Simulation summary

With r2SCAN+rVV10, we obtain for the reaction Ga(C2H5)3(g) → Ga(C2H5)2* + C2H5* (dissociative adsorption) at two bonded surface atoms (bare Si and bare Si) on otherwise H-covered Si(110) (1.25 nm² cell) a ZPE contribution to the adsorption energy of the precursor state before reaction of 0.01 eV and a ZPE correction to the reaction energy, separated reactants → product of 0.05 eV.